DFT results

Task: estimate the DFT-PBE result for ZnMgSi2P3N in P1.
Answer: MgZnSi2N4–MgZnSi2P4 mixing energy (P21 endmembers as reference) 72.38 meV/atom